Simulation summary

Within HSE06 hybrid DFT, Ir2Pt6GeSi7 (Pm) is found to have a D(E) averaged from about 0.4 eV below to about 0.4 eV above E$_F$ of 0.160 states/eV per atom. Within HISS, Ca5 Li1 (P$\bar{1}$, no. 2) (remark: doubtful) is found to have a D(E) averaged from about 0.4 eV below to about 0.4 eV above E$_F$ of 0.829 states/eV per atom. Ba1 Ga4 Pd2 Rh1 (R$\bar{3}$m, no. 166) was studied in DFT (PBEsol), where its D(E) averaged from about 0.4 eV below to about 0.4 eV above E$_F$ equals 0.436 states/eV per atom. Within r2SCAN meta-GGA, Hf3Zr2CN4 (I4mm) is found to have a D(E) averaged from about 0.4 eV below to about 0.4 eV above E$_F$ of 0.262 states/eV per atom. Within r2SCAN meta-GGA, a neutral Ag$_{\mathrm{Y}}$ center in Ag5 Y1 (F$\bar{4}$3m, no. 216) (24-atom supercell) is found to have a D(E) averaged from about 0.4 eV below to about 0.4 eV above E$_F$ of 0.423 states/eV per atom. A neutral Pd$_{\mathrm{Sb}}$ center (10-fold site) in Pd4 Sb4 Sr3 (Pmmm, no. 47) (33-atom supercell) was studied in rev-vdW-DF2, where its D(E) averaged from about 0.4 eV below to about 0.4 eV above E$_F$ equals 0.381 states/eV per atom. A Te$_{\mathrm{S}}$ center (site 2 of 4) in a sheet of Mo3 S4 Se4 Ta1 (1/12 substitution) was studied in r2SCAN meta-GGA, where its D(E) averaged from about 0.4 eV below to about 0.4 eV above E$_F$ equals 0.325 states/eV per atom. Within DFT (PBEsol), B1 InSe is found to have a D(E) averaged from about 0.4 eV below to about 0.4 eV above E$_F$ of 0.448 states/eV per atom. A Ga$_{\mathrm{Nb}}$ center in Ir1 Nb1 (P4/mmm, no. 123) (1/16 substitution) was studied in DFT (PBEsol), where its D(E) averaged from about 0.4 eV below to about 0.4 eV above E$_F$ equals 0.799 states/eV per atom. In1 O1 Y2 Zr1 (P4/mmm, no. 123) was studied in optB88-vdW, where its D(E) averaged from about 0.4 eV below to about 0.4 eV above E$_F$ equals 0.702 states/eV per atom. Within r2SCAN meta-GGA, a neutral V$_{\mathrm{Bi}}$ center in Ag9 Bi2 Y1 (P$\bar{1}$, no. 2) (36-atom supercell) is found to have a D(E) averaged from about 0.4 eV below to about 0.4 eV above E$_F$ of 0.398 states/eV per atom. Cu2 In1 Mn1 Se4 (I$\bar{4}$2m, no. 121) was studied in r2SCAN meta-GGA, where its D(E) averaged from about 0.4 eV below to about 0.4 eV above E$_F$ equals 0.397 states/eV per atom, its spin polarization P close to the Fermi level equals 60.11 % and its largest local spin magnetic moment μ$_{spin}$ equals 4.235 μB.